Formula	Case	Functional	Remark	¹⁷O NMR quadrupolar coupling parameter C_Q [MHz]
amorphous InGaZnO4	O atom (bonded to 2 Ga and 1 Zn; 2.65 Å from the defect) at interstitial H (charge -1; as H on metal; nearest metals Zn at 1.7 Å, Zn at 1.8 Å, Ga at 3.0 Å, Ga at 3.0 Å and Zn at 3.2 Å)	LAK on r2SCAN geometries	such values missed their lab check; a learned potential made the glass; usually not the lowest form at this charge	4.64